Calculations on the point defect Bi_As in CaPd2PAs [I4mm] (1 in every 9 substituted) with AM05 yield a mean density of states in a window of roughly ±0.4 eV centred on EF of 0.399 states/eV per atom.